compound & symmetry & system & method & remark & result \\
\hline
InAuLu & P31m & substitutional Cd impurity at the Au site (next to 3 In and 6 Lu), 1 in every 9 substituted & r2SCAN+SOC & - & density of electronic states g(E) within roughly 0.4 eV on either side of the Fermi level 0.267 states/eV per atom \\
thorium nitride iodide (ThNI) & P4/nmm & sheet, 2L & rVV10 & - & ionisation energy 6.05 eV \\
Ga6AlAs7 & C2 & neutral F interstitial, 56-atom cell, from the pure elements & SevenNet-0+D3(BJ) (machine-learned potential) & - & formation energy E$_{f}$ -2.14 eV \\
Al$_{3}$ReU$_{2}$ & P6$_{3}$/mmc & - & r2SCAN & - & density of electronic states g(E) within roughly 0.4 eV on either side of the Fermi level 0.862 states/eV per atom; spin polarisation near the Fermi level 60.93 %; largest on-site spin moment 2.371 μB \\
In5Al2NP6 & P1 & Ge substituting for P (site 3 of 6), 1 in 12 & r2SCAN & - & ΔE$_{sub}$ 2.20 eV \\
MoVTa$_{4}$ (101) surface & P4/mmm & 12.1 Å thick & mBEEF & - & work function φ 3.73 eV \\
CuPtBiS3 & P212121 & (001) surface, 18.7 Å film & HSE06 & - & calculated E$_{g}$^dir 1.569 eV \\
Zn$_{2}$CdS$_{2}$Te (11$\bar{2}$0) surface & P3m1 & 6.1 Å thick & HISS & - & ionisation energy 6.36 eV \\
Au$_{2}$NpSi$_{2}$ & I4/mmm & - & LDA & - & magnetic moment per atom 0.79 μ_B/atom \\
Al$_{2}$InNiIr$_{2}$Ti$_{3}$ & Amm2 & - & PBEsol & without LO-TO splitting & highest Γ-point phonon frequency 355 cm^-1 \\
Al$_{3}$Pt$_{2}$ & P$\bar{3}$m1 & substitutional Zn impurity at the Pt site, dopant: Zn, 8.33% & r2SCAN & - & density of electronic states g(E) within roughly 0.4 eV on either side of the Fermi level 0.174 states/eV per atom \\
ordered Mg$_{1.5}$Cd$_{1.5}$La$_{4}$Ge & I4/mmm & - & PET-OMAD-S (machine-learned potential) & - & bulk modulus 44 GPa \\